compound & case & theory & remark & quadrupole coupling C_Q of ¹⁷O [MHz] & field-gradient asymmetry η \\
\hline
InGaZnO$_4$ in the amorphous phase & O atom (bonded to 3 In and 1 Zn; 2.66 Å from the defect) at interstitial H (charge -1; as H on metal; nearest metals Zn at 1.7 Å, In at 1.9 Å, Zn at 2.6 Å, Zn at 3.4 Å and Ga at 3.4 Å) & r2SCAN & such values missed their lab check; a learned potential made the glass; usually not the lowest form at this charge & -1.76 & 0.09 \\